| Crystal | Symmetry | Functional | Result |
|---|---|---|---|
| K₂MgH₄ | I4/mmm, #139 | DFT (r2SCAN) | mean electron mass 0.48 m_e |
| LaUMoO₆ | P3̄1c, #163 | hybrid DFT (HSE06) | computed band gap 1.65 eV |
| BaV(BO₃)₂ | R3̄, #148 | r2SCAN+U shifted to the HSE06 gap | refractive index at long wavelengths 1.94; electronic permittivity 3.78; refractive index at 589 nm 2.02; birefringence at long wavelengths 0.166; birefringence at 589 nm 0.207; Abbe number 12 |
| Ta₂Co₂Zn | P4/mbm, #127 | DFT (r2SCAN) | wavelength (dip in reflectance) 670 nm; reflectance (dip in reflectance) 51 % |
| SrPtZnGa₂ | I4̄m2, #119 | DFT (r2SCAN) | unscreened plasma energy of free electrons 5.86 eV; least unscreened plasma energy over polarisations 5.54 eV; lowest plasmon 12.77 eV; plasmonic quality −ε1/ε2 at 633 nm 0.84; sunlight absorbed by an opaque piece 34 %; daylight through a 10 nm film 43 % |
| ZrCuP | P6̄m2, #187 | DFT (r2SCAN) | interband ε2 (3 eV) 12; interband ε2 (5 eV) 9.6 |
| Ca₂MgZn₇ | P4̄m2, #115 | DFT (r2SCAN) | reflectance (450 nm) 58 %; reflectance (550 nm) 75 %; reflectance (633 nm) 82 %; reflectance (650 nm) 82 % |
| Li₁₀N₃Cl | P6̄m2, #187 | r2SCAN + SOC | valence spin splitting 9 meV; conduction spin splitting 0.00 meV |
| Y₂Ir₄GeSi₃ | P4̄m2, #115 | DFT (r2SCAN) | energy of formation -1.07 eV/atom |
| C20H31N8O11V3Zn2 | P1 | hybrid DFT (HSE06) | computed band gap 3.46 eV |
| TaIr₅Al₄ | P4/mmm, #123 | DFT (r2SCAN) | interband ε2 (3 eV) 14; interband ε2 (5 eV) 11 |
| PbPaCl₆ | C2/m, #12 | r2SCAN+rVV10 | effective density of valence states at 300 K 2.7e+21 per cm³; distance to the next valence band of its spin 2.55 eV; distance to the valence top of the other spin 2.53 eV |